Formula  Symmetry  System  Theory  Remark  Result
Si(100)-2×1 with the dangling bond of every dimer atom saturated by one H  -  etch step (*Si)2(*SiH)Si(NH2) + HCl(g) → (*Si)2SiCl(NH2) + *SiH2 (HCl breaking the Si-Si dimer bond), simulation box with 1.18 nm² in-plane area  transition-state theory on rev-vdW-DF2//r2SCAN+rVV10  r2SCAN+rVV10 missed its lab check on barriers; a higher saddle may lie on the way  log10 of the reaction rate per free site in s⁻¹ from the gas phase at 1 Torr and 25 °C -8.3; log10 of the reaction rate per free site in s⁻¹ from the gas phase at 1 Torr and 250 °C -3.7; log10 of the reaction rate per free site in s⁻¹ from the gas phase at 1 Torr and 600 °C -1.0
As2Se3 glass  -  reaction As-Se + NH3 → As-NH2 + H-Se of one molecule with one As-Se bond, single typical site: bond length 2.42 Å, As under attack with 3 Se neighbors, departing Se with 2 As neighbors and a bond angle of 100°  r2SCAN on r2SCAN+rVV10 geometries  not checked against measurements; a learned potential made the glass  energy of the pre-reaction complex relative to the gas-phase molecule and the bare glass 0.52 eV
C  Fd-3m  vanadium (V, which isn't a vacancy) on C's site, charge -1, spin 1, about Td symmetry, nucleus: C with 4 C at 1.52 to 1.54 Å, 5.06 Å from the atom with the most spin, mean of 12 alike  DD-PBE0 on HSE06 geometries  -  A_iso(¹³C) 0.74 MHz; dipolar part of the ¹³C hyperfine interaction, (A∥ − A_iso)/2 0.11 MHz; net unpaired spin inside the atomic Voronoi polyhedron 0.001 electrons
anatase titanium dioxide  -  Co on the Ti site, charge +2, spin 3/2, about C1 symmetry, nucleus: O with 1 Co at 1.85 Å and 2 Ti at 1.97 Å, 1.85 Å from the atom with the most spin  PBEsol on HSE06 geometries  a lower, rearranged state exists; another electronic state than HSE06's  isotropic ¹⁷O HFCC -2.51 MHz; ¹⁷O anisotropic HFCC A_aniso (A∥ = A_iso + 2A_aniso) 3.18 MHz; ¹⁷O quadrupolar coupling constant C_Q -5.22 MHz; net unpaired spin inside the atomic Voronoi polyhedron 0.091 electrons
solid Al(acac)3  -  molecular crystal, space group P21/c, 12 formula units per primitive cell  r2SCAN+rVV10//rev-vdW-DF2  the same calculation in rev-vdW-DF2 missed its lab check on differences between like compounds  ΔE_sub (static, no vibrations) 148.2 kJ/mol; ΔH_subl at 298 K (est., static energy less 2RT) 143.2 kJ/mol
CH2C(C)OH adsorbed on the Ir (100) facet  -  -  optB88-vdW//rev-vdW-DF2  the same calculation in rev-vdW-DF2 missed its lab check  ΔE_f (vs. CH4(g), H2O(g), H2(g)) 2.70 eV
(0001)-oriented AlN with three-quarters of a monolayer of fluorine atoms, referenced to the topmost aluminum layer  -  surface F atom (bonded to Al; 0.1 Å below the adsorbate-free surface's top heavy atom; one of 4 alike) beside intact adsorbed PH3, areal coverage of 1.00 per square nanometer  r2SCAN+rVV10  the slab has an unscreened polarization field; a bond of the surface opens  bond length d(F-Al) 1.66 Å
C_O-H complex near the amorphous Al2O3/bixbyite In2O3(001) interface  -  6.2 Å away from interface 1, within the bixbyite In2O3  hybrid DFT (HSE06)  one site in one model; includes a wider rearrangement of the stack; an unsure charge correction; its depth differs with its charge; the passivant doesn't stay bonded at the defect; not checked against measurements  energy needed to detach the bound H as a free atom when E_F lies at the bixbyite In2O3 valence band maximum (VBM) 4.02 eV; E_bind(H) (isolated-atom reference, exothermic positive, E_F at midgap of bixbyite In2O3) 2.72 eV
clean β-Si3N4(0001) surface  -  etch step ClF3(g) → ClF (on 1 Si) + 2 F (each on 1 Si) (ClF3 breaking its Cl-F bond), simulation box with 1.50 nm² in-plane area  RPBE//r2SCAN+rVV10  not checked against measurements; the surface is metastable, as it has a lower form  reaction energy from separated reactants to product -7.06 eV
restructured form of amorphous InGaZnO4 with OH, subsequently with OH swapped for Br at 6.9/nm²  -  recoil ejection of InBr from the surface, InBr launched outward along the surface normal with 8.896 eV, all its atoms at one velocity, 3 In-O and 2 In-Br surface bonds, In 1.83 Å below the highest atom, 1.16 nm² cell at 0 K, single run, the outgoing fragment being the kicked atoms with any ligands still hanging on, minus any that broke away  r2SCAN molecular dynamics  a learned potential made the glass  spin moment integrated in the departing fragment's atomic spheres at 197.04 fs 0.18 Bohr magnetons; spin moment integrated in the departing fragment's atomic spheres at 248.04 fs 0.34 Bohr magnetons; spin moment integrated in the departing fragment's atomic spheres at 305.03 fs 0.45 Bohr magnetons; spin moment integrated in the departing fragment's atomic spheres at 374.03 fs 0.47 Bohr magnetons; spin moment integrated in the departing fragment's atomic spheres at 437.03 fs 0.45 Bohr magnetons
HF-assisted oxidation by H2O2 in water of the Si-Ge bond in a SiH(GeH3)(OH)-GeH3 cluster representing SiGe  -  stepwise oxidation mechanism, with 3 additional explicit waters, etchant as a preformed complex at 1 M  ωB97M-V/SMD//B3LYP-D4  this method missed its lab check; ωB97M-V's barriers for Ge and SiGe are far above those from measured etch rates  effective activation Gibbs energy at 25 °C (maximum rise above the lowest preceding minimum, reactants included) 86.3 kJ/mol; log₁₀(k_TST/s⁻¹) per bond (25 °C, [preassociated etchant] = 1 M) -2.3
regular Si-O bond near the a-La2O3/a-SiO2 interface  -  2.7 Å into the amorphous SiO2 from interface 1, total charge 0, reaction: among the atoms of Si-O + HF, a step that breaks La-F, La-O, La-O, La-O, La-F, O-Si and O-H and forms La-O, La-O, La-O, La-O, La-H, O-H and Si-F  HISS  one path at one site in one model; may include a change elsewhere in the stack; not checked against measurements  energy of the initial state with respect to the neutral site plus free HF -1.36 eV; energy change from the isolated neutral site and gaseous HF to the final state -0.86 eV